First-principles data

Compound; Space group; Case; Functional; Remark; Surface energy γ [J m-2]; experimental value
SnV2O6; P-31m; (0001) surface; DFT (r2SCAN); -; 0.60; -
CrB-type ZrAl; Cmcm; (041) surface; r2SCAN+rVV10; -; 2.13; -
Mg2AsN3; Cmc21; (001) surface; r2SCAN+rVV10; may be polar; 1.95; -
ordered Mg0.25Hg0.25Zn0.5S(1 1 0) surface; I-4; -; DFT (r2SCAN); -; 0.50; -
Sr2Ir2In(1 0 1) surface; C2/c; -; DFT (r2SCAN); -; 0.94; -
La2Pt2O7; Fd-3m; (211) surface; DFT (r2SCAN); -; 1.59; -
Sc4GaS3(0 0 1) surface; I4/mmm; -; DFT (r2SCAN); -; 0.79; -
CuPdO2(1 1 1) surface; Pmna; -; DFT (r2SCAN); -; 1.17; -
K4ZnBi2; C2221; (011) surface; r2SCAN+rVV10; -; 0.33; -
PdTiF6(01-12) surface; R-3; -; DFT (r2SCAN); -; 0.38; -
stishovite (SiO2); P42/mnm; (310) surface; DFT (r2SCAN); -; 1.66; SiO2 (amorphous): mean surface energy = 0.27 J/m² (surface enthalpy)
LaNb7O12(1 0 1) surface; P21/c; -; r2SCAN+rVV10; -; 1.80; -